Computed values

HSE12 gives KCuSe [No. 194] a calculated minimum direct band gap of 1.695 eV. rVV10 predicts that Mg2Al2Se3Te2 [P-3m1] has a calculated minimum direct band gap of 1.848 eV. RS-DDH gives Zn$_3$Al$_2$S$_5$Se [No. 146] a calculated minimum direct band gap of 3.798 eV. HSE06 hybrid DFT predicts that K4SiGeP4 [I222] (-1% uniaxial strain along [001]) has a calculated minimum direct band gap of 2.301 eV. LC-ωPBE gives TeBr$_3$ [No. 8] (1.5 GPa) a calculated minimum direct band gap of 7.298 eV. B3LYP predicts that CsRbAgSb [No. 11] has a calculated minimum direct band gap of 2.143 eV. HSE06 hybrid DFT predicts that ordered Ba$_2$Zn$_{0.5}$Cd$_{0.5}$As$_2$ [No. 8] has a calculated minimum direct band gap of 1.056 eV. rev-vdW-DF2 predicts that SnH4 [I-43m] has a calculated minimum direct band gap of 5.580 eV. B3LYP predicts that Cu$_3$VS$_3$Se [No. 160] (ε_[11$\bar{2}$0] = +0.75%, uniaxial) has a calculated minimum direct band gap of 2.603 eV, an energy relative to the unstrained structure of 0.180 meV atom⁻¹ and a uniaxial normal stress (compression negative) of 0.347 GPa. M06-SX gives ordered Mg$_{0.5}$Cd$_{0.25}$Zn$_{0.25}$O [No. 115] (ε_[001] = -0.5%, uniaxial) a calculated minimum direct band gap of 3.192 eV. DSH+SOC predicts that Bi2S2BrI [Pmm2] (on the lattice of Lu2S2BrI) has a calculated minimum direct band gap of 1.643 eV. M06-SX predicts that ordered WSe$_{1.5}$Te$_{0.5}$ [No. 156] (biaxially strained by +3% in the (0001) plane, cell otherwise fixed) has a calculated minimum direct band gap of 1.185 eV.